- Ca₅Cu₂Cd intermetallic in I4/mcm: SG4 density of states within about 0.4 eV of the Fermi energy 0.702 states/eV per atom
- CaCu₃S₃ (calcium copper sulfide) in R-3, Sr_Ca defect, 1 of 8 replaced: OFR2 density of states within about 0.4 eV of the Fermi energy 0.656 states/eV per atom
- Fe₂ZnAl intermetallic in P4/mmm, Si_Al defect, 1 of 8 replaced: r2SCAN density of states within about 0.4 eV of the Fermi energy 0.562 states/eV per atom, near-EF spin polarization -40.17 %, net spin magnetisation per cell 36.35 μ_B, maximum local spin moment 2.428 μ_B
- RuFeSi (ruthenium iron silicide) in Cmcm, Co_Fe defect, dopant: Co, 12.5%: r2SCAN density of states within about 0.4 eV of the Fermi energy 0.631 states/eV per atom, near-EF spin polarization -44.99 %, net spin magnetisation per cell 21.22 μ_B, maximum local spin moment 2.550 μ_B
- TaWN (tantalum tungsten nitride) in P4/nmm, Sb_Ta defect, 1 of 8 replaced: r2SCAN+SOC density of states within about 0.4 eV of the Fermi energy 0.253 states/eV per atom
- NbRu₂NiAl₂ intermetallic in Amm2, Ga_Al defect (next to 4 Al, 2 Nb, 4 Ni and 4 Ru), dopant: Ga, 12.5%: r2SCAN density of states within about 0.4 eV of the Fermi energy 0.531 states/eV per atom
- ScPtPdZn intermetallic in I-4m2, Va_Pt (q = 0) defect, periodic cell with 32 atoms: OFR2 density of states within about 0.4 eV of the Fermi energy 0.429 states/eV per atom
- CaCu5-type YbNi₅, Co_Ni defect (8-fold site), 1 of 30 replaced: PBEsol (remark: doubtful) density of states within about 0.4 eV of the Fermi energy 2.766 states/eV per atom, net spin magnetisation per cell 14.93 μ_B
- CoZnSb (cobalt zinc antimonide) in F-43m, Sn_Sb defect, 1 of 8 replaced: PBEsol density of states within about 0.4 eV of the Fermi energy 0.732 states/eV per atom
- Rb2NaRuF6 in Fm-3m, neutral F vacancy, 30-atom cell: LDA density of states within about 0.4 eV of the Fermi energy 0.501 states/eV per atom, near-EF spin polarization -72.69 %, net spin magnetisation per cell 3.94 μ_B, maximum local spin moment 1.780 μ_B
- YRh₂Bi₂ intermetallic in Pmmn, Biᵢ (q = 0) defect, periodic cell with 30 atoms: r2SCAN density of states within about 0.4 eV of the Fermi energy 0.513 states/eV per atom
- VMo₂TaS₈ (vanadium molybdenum tantalum sulfide) in P-6m2, Va_S (q = 0) defect (site 4 of 4), periodic cell with 36 atoms: r2SCAN+D3(BJ) (remark: doubtful: the cells may be in different spin or electronic states, so their differences needn't come from the stated change) density of states within about 0.4 eV of the Fermi energy 0.283 states/eV per atom, near-EF spin polarization 15.75 %, net spin magnetisation per cell 4.979 μ_B
- Mg₂ScSn intermetallic in P4/mmm, In_Sn defect, 1 of 8 replaced: SOGGA density of states within about 0.4 eV of the Fermi energy 0.396 states/eV per atom
- Ca2Fe2Ge2N in C2/m, O substituting for N, 1 in 4: PBEsol density of states within about 0.4 eV of the Fermi energy 0.560 states/eV per atom, near-EF spin polarization -4.52 %, net spin magnetisation per cell 2.289 μ_B, maximum local spin moment 1.264 μ_B
- ScTi2Al4 in I4/mmm, W substituting for Ti, 1 in 8: r2SCAN density of states within about 0.4 eV of the Fermi energy 0.722 states/eV per atom
- Au₃In intermetallic in Pm-3m, Va_Au (q = 0) defect, periodic cell with 32 atoms: r2SCAN density of states within about 0.4 eV of the Fermi energy 0.329 states/eV per atom
- Pt₂AuCu intermetallic in P6₃/mmc: r2SCAN density of states within about 0.4 eV of the Fermi energy 0.576 states/eV per atom
- ZrW2MoS8 in Pmm2: rev-vdW-DF2 density of states within about 0.4 eV of the Fermi energy 0.295 states/eV per atom
- SrPtAl₆ intermetallic in P4/mmm: PBEsol+SOC (remark: doubtful) density of states within about 0.4 eV of the Fermi energy 0.284 states/eV per atom
- antiperovskite MgCo3C in Pm-3m: PBEsol density of states within about 0.4 eV of the Fermi energy 0.921 states/eV per atom, near-EF spin polarization -28.62 %, maximum local spin moment 0.378 μ_B
- CaCoSi (calcium cobalt silicide) in P4/nmm, Au_Co defect, 1 of 8 replaced: N12-SX density of states within about 0.4 eV of the Fermi energy 0.312 states/eV per atom
- CaZr₃N₄ (calcium zirconium nitride) in P6₃/mmc, Va_Zr (q = 0) defect (site 2 of 2), periodic cell with 48 atoms: r2SCAN density of states within about 0.4 eV of the Fermi energy 0.205 states/eV per atom
- In₂CuAu₃Sn₃ intermetallic in P3m1: r2SCAN+SOC density of states within about 0.4 eV of the Fermi energy 0.333 states/eV per atom
- PdTe (palladium telluride) in R3m, Va_Te (q = 0) defect, periodic cell with 30 atoms: HSE06 density of states within about 0.4 eV of the Fermi energy 0.351 states/eV per atom
- ZrPdAg in P4/nmm, Hf substituting for Zr, 1 in 8: r2SCAN+SOC density of states within about 0.4 eV of the Fermi energy 0.596 states/eV per atom
- Au₂Sb (gold antimonide) in P6₃/mmc, Ga_Sb defect, 1 of 8 replaced: PBEsol+D3(BJ) density of states within about 0.4 eV of the Fermi energy 0.372 states/eV per atom
- Hf3 S5 Te1 in P3m1, Bi_Te defect, 1 of 4 replaced: HISS (remark: doubtful) density of states within about 0.4 eV of the Fermi energy 0.168 states/eV per atom
- Ti₃Co₂Pd₂As₄ (titanium cobalt palladium arsenide) in Pm: HSE06 density of states within about 0.4 eV of the Fermi energy 0.280 states/eV per atom
- NbPdCu₄ intermetallic in F-43m, Va_Pd (q = 0) defect, periodic cell with 24 atoms: OFR2 density of states within about 0.4 eV of the Fermi energy 0.598 states/eV per atom
- Nb2MoAlC2 in P3m1, neutral Nb vacancy (site 4 of 4), 48-atom cell: PBEsol (remark: doubtful: the cells may differ in a second way, such as a distortion that only some of them made, so their differences needn't come from the stated change) density of states within about 0.4 eV of the Fermi energy 0.482 states/eV per atom
- WTi₂O₆ (tungsten titanium oxide) in C222, Nb_W defect, 1 of 4 replaced: r2SCAN+D3(BJ)-ATM density of states within about 0.4 eV of the Fermi energy 0.309 states/eV per atom, near-EF spin polarization 50.51 %, net spin magnetisation per cell 6.982 μ_B, maximum local spin moment 0.572 μ_B
- Hf1 Pt1 Se2 Te2 in P-3m1, I_Te defect, 1 of 8 replaced: r2SCAN+rVV10+SOC density of states within about 0.4 eV of the Fermi energy 0.297 states/eV per atom